First-principles data

- BaMg2Si2 in P21/m: r2SCAN worst-axis ρ_0λ 569 ×10⁻¹⁶ Ω m²
- Sr2PdGe3 in Fmmm: r2SCAN optical reflectivity R at 450 nm 42 %, optical reflectivity R at 550 nm 39 %, optical reflectivity R at 633 nm 39 %, optical reflectivity R at 650 nm 40 %
- LaYPd4Al2 intermetallic in P-6m2: r2SCAN formation enthalpy -0.9 eV per atom
- MgHf2Ni9 intermetallic in P4/mmm: r2SCAN bulk modulus B 180 GPa
- UCoAl4 intermetallic in P-62m: r2SCAN mean atoms-in-molecules (AIM) charge on U 1.00 e, mean atoms-in-molecules (AIM) charge on Co -2.99 e, mean atoms-in-molecules (AIM) charge on Al 0.50 e
- francium potassium ytterbium iodide Fr2KYbI6 in Fm-3m: HSE06 calculated minimum direct energy gap 1.63 eV
- Sc2Ru2Al intermetallic in Immm: r2SCAN bulk modulus B 133 GPa
- WFeRhIr intermetallic in I-4m2: r2SCAN electronic density of states N(E_F) with SO coupling 0.51 per eV per atom, E_coh with spin-orbit coupling 6.18 eV per atom